{"compound": "gadolinium orthoferrite perovskite", "system": "T = 300 K", "method": "r2SCAN+U", "phonon frequency at 50% of cumulative κ_lat (grain size 100 nm) [cm-1]": 75, "phonon frequency at 90% of cumulative κ_lat (grain size 100 nm) [cm-1]": 286}
{"compound": "monoclinic AlTaO4 (aluminium tantalate)", "space_group": "P2_1/c", "system": "T = 600 K", "method": "r²SCAN", "phonon frequency at 50% of cumulative κ_lat (grain size 100 nm) [cm-1]": 99, "phonon frequency at 90% of cumulative κ_lat (grain size 100 nm) [cm-1]": 295}
{"compound": "matlockite-type strontium fluorobromide", "system": "T = 300 K", "method": "r²SCAN", "phonon frequency at 50% of cumulative κ_lat (grain size 100 nm) [cm-1]": 78, "phonon frequency at 90% of cumulative κ_lat (grain size 100 nm) [cm-1]": 165}
{"compound": "sulvanite-type copper vanadium selenide", "system": "T = 600 K", "method": "r²SCAN", "phonon frequency at 50% of cumulative κ_lat (grain size 100 nm) [cm-1]": 45, "phonon frequency at 90% of cumulative κ_lat (grain size 100 nm) [cm-1]": 78}
{"compound": "pyrochlore thulium stannate", "system": "T = 300 K", "method": "r²SCAN", "phonon frequency at 50% of cumulative κ_lat (grain size 100 nm) [cm-1]": 77, "phonon frequency at 90% of cumulative κ_lat (grain size 100 nm) [cm-1]": 343}
{"compound": "Bi2MgHfO6", "space_group": "P21/c", "system": "at 300 K", "method": "r²SCAN", "phonon frequency at 50% of cumulative κ_lat (grain size 100 nm) [cm-1]": 52, "phonon frequency at 90% of cumulative κ_lat (grain size 100 nm) [cm-1]": 243}
{"compound": "monoclinic Ag2Al2Te3S", "space_group": "C2", "system": "T = 300 K", "method": "r2SCAN+rVV10", "phonon frequency at 50% of cumulative κ_lat (grain size 100 nm) [cm-1]": 33, "phonon frequency at 90% of cumulative κ_lat (grain size 100 nm) [cm-1]": 139}
{"compound": "tetragonal Cs3Ta(O2)4 (cesium tetraperoxotantalate)", "space_group": "I-42m", "system": "T = 300 K", "method": "r²SCAN", "phonon frequency at 50% of cumulative κ_lat (grain size 100 nm) [cm-1]": 33, "phonon frequency at 90% of cumulative κ_lat (grain size 100 nm) [cm-1]": 85}